First-principles data

Calculations on Al3IrRe (I41/amd) with revTPSS yield a volumetric mass density of 11.03 g/cm^3 and a DOS at E_F of 0.31 per eV per atom.

Calculations on V4S7 (C2/m) with r2SCAN+rVV10 yield a volumetric mass density of 3.63 g/cm^3, a decomposition energy (negative if stable) of 41 meV per atom, a cohesive energy of 4.87 eV atom⁻¹ and a DOS at E_F of 0.18 per eV per atom.